Y incorporated on the Al sublattice next to C incorporated on the Al sublattice in corundum (Al2O3) (charge +2, spin 1/2, about C1 symmetry, nucleus: Al with 6 O at 1.81 to 2.01 Å, 2.01 Å from the atom with the most spin) was studied in r2SCAN on HSE06 geometries (remark: the isotropic part lacks core polarization), where its isotropic ²⁷Al hyperfine coupling a equals -12.3 MHz and its axial ²⁷Al hyperfine coupling b (A∥ = a + 2b) equals 0.56 MHz.

Within DD-PBE0 on HSE06 geometries, Ca incorporated on the Al sublattice next to Ca incorporated on the Al sublattice in wurtzite AlN in #186 (charge -1, spin 1/2, about Cs symmetry, nucleus: Al with 4 N at 1.87 to 1.90 Å, 4.5 Å from the atom with the most spin, mean of 2 alike) (remark: the isotropic part lacks core polarization) is found to have an isotropic ²⁷Al hyperfine coupling a of 3.15 MHz and an axial ²⁷Al hyperfine coupling b (A∥ = a + 2b) of 1.30 MHz.